Simulation summary

Crystal	Symmetry	System	Theory	Remark	Result
second intermediate in the aqueous cleavage of the Si-O bond of Si(NH2)2(OH)-OSiH3 (a cluster model of silicon oxynitride) by HO2⁻ (keeping its O-O bond)	-	3 further explicit waters, etchant at 1 mol/L, associative path; at this point: adduct	ωB97M-V/SMD//B3LYP-D4	-	Si–O(leaving group) Wiberg bond index 0.57; central Si atomic charge (IAO) 1.80 e; IAO charge q(O) of the leaving atom -1.04 e
alpha-Al2O3	R-3c	Ru on Al's site, charge 0, spin 1/2, about C3 symmetry, nucleus: O with 4 Al at 1.84 to 1.99 Å, 4.38 Å from the atom with the most spin, mean of 3 alike	r²SCAN on HSE06 geometries	in a test radical the isotropic part was over 25% off the all-electron value	isotropic ¹⁷O hyperfine constant A_iso -1.68 MHz; ¹⁷O dipolar hyperfine coupling T (A∥ = a_iso + 2T) -0.43 MHz
wurtzite Al₀.₆₇Sc₀.₃₃N with Hf on 4.17% of the cation sites and C on 4.17% of the anion sites	-	unstressed, one Al₃₀Sc₁₆Hf₂C₂N₄₆ SQS, uniform polarity inversion across the flat-layer hexagonal state	LDA	the same calculation in r2SCAN+rVV10 missed its lab check; real films switch at far lower fields	intrinsic switching field from the maximum slope of the energy path, forward 7.2 MV/cm; intrinsic coercive field for backward switching, from the steepest slope of the energy path 6.3 MV/cm
normal Al-O bond near the interface of a-Al₂O₃ on a-SiO₂	-	0.6 Å into the amorphous Al2O3 from interface 1, total charge 0, reaction: among the atoms of Al-O + HF, a step that breaks Al-O, Al-O, Al-F and O-H and forms Al-F, Al-F, O-H and O-H	r2SCAN	one path at one site in one model; a more direct path may be much lower; not checked against measurements	TS energy referenced to the separated reactants, neutral site and gas-phase HF 1.38 eV